Calculated properties

Calculations on tetragonal HgPb [P4/mmm, No. 123] with r²SCAN yield a magnetic moment of 0.00 μB per atom. Calculations on 4H-lead iodide with rev-vdW-DF2 yield a magnetic moment of 0.00 μB per atom. With r²SCAN+rVV10, we obtain for Li8CuN3 [P6/mmm] a magnetic moment of 0.00 μB per atom. Calculations on hexagonal LaPt$_{2}$B [P6$_{2}$22, No. 180] with r²SCAN yield a magnetic moment of 0.00 μB per atom. With r²SCAN, we obtain for rhombohedral CsGeF$_{3}$ [R3m, No. 160] a magnetic moment of 0.00 μB per atom. Calculations on Mo2CH [P4/mmm] with r²SCAN yield a magnetic moment of 0.00 μB per atom. With r²SCAN+rVV10, we obtain for tetragonal BaCdBi$_{2}$ [I4/mmm, No. 139] a magnetic moment of 0.00 μB per atom. Calculations on monoclinic NH$_{4}$BeF$_{3}$ (ammonium trifluoroberyllate) [P2$_{1}$/c, No. 14] with r²SCAN+D3 yield a magnetic moment of 0.00 μB per atom. With r²SCAN, we obtain for NaAgNb2O6 [R3] a magnetic moment of 0.00 μB per atom. With r²SCAN+rVV10, we obtain for monoclinic CdIn$_{2}$Se$_{4}$ (cadmium indium selenide) [P2/m, No. 10] a magnetic moment of 0.00 μB per atom. With PBE0, we obtain for cubic perovskite BaNbO$_{3}$ [Pm$\bar{3}$m, No. 221] a magnetic moment of 0.00 μB per atom. Calculations on orthorhombic P$_{4}$O$_{7}$S [Pmn2$_{1}$, No. 31] with r²SCAN+rVV10 yield a magnetic moment of 0.00 μB per atom. Calculations on VO2F [Ima2] with r²SCAN+rVV10 yield a magnetic moment of 0.00 μB per atom. With r²SCAN+rVV10, we obtain for MgBe2Cl6 [C2] a magnetic moment of 0.00 μB per atom. Calculations on triclinic PbGa$_{2}$SiS$_{6}$ [P1, No. 1] with r²SCAN+rVV10 yield a magnetic moment of 0.00 μB per atom. Calculations on hexagonal BaSiS$_{3}$ [P6$_{3}$/mmc, No. 194] with r²SCAN yield a magnetic moment of 0.00 μB per atom.